{"formula": "Ru2Al3", "sg": "I4/mmm", "case": "vacancy-assisted Si migration, Al-site substitutional–vacancy pair, vacancy also on the Al site", "xc": "PBEsol on r²SCAN geometries", "remark": "not checked against measurements", "vacancy–solute binding energy, positive for attraction [eV]": 0.14}
{"formula": "PtAl2", "sg": "Fm-3m", "case": "vacancy-assisted Ir migration, Al-site substitutional–vacancy pair, vacancy also on the Al site", "xc": "PBEsol on r²SCAN geometries", "remark": "not checked against measurements", "vacancy–solute binding energy, positive for attraction [eV]": 0.99}
{"formula": "RuSi", "sg": "Pm-3m", "case": "vacancy-assisted Ni migration, Si-site substitutional–vacancy pair, vacancy also on the Si site", "xc": "optB86b-vdW on r²SCAN geometries", "remark": "not checked against measurements; may not be converged with the cell's size", "vacancy–solute binding energy, positive for attraction [eV]": -0.11}
{"formula": "Ti3SiC2", "sg": "P63/mmc", "case": "vacancy-assisted Ge migration, Si-site substitutional–vacancy pair, vacancy also on the Si site", "xc": "RPBE on r²SCAN geometries", "remark": "not checked against measurements", "vacancy–solute binding energy, positive for attraction [eV]": 0.01}